## monoclinic Pb$_2$HgO$_2$Cl$_2$ (C2/m, no. 12)
MACE-MPA-0 (machine-learned potential) results
ΔH$_f$: -1.12 eV/atom

## Ag2Al2S2TeSe (P1)
PET-OMat-S (machine-learned potential) results
transverse elastic wave velocity in the polycrystal: 2.038 km/s
θ$_D$ from the mean sound velocity: 233.8 K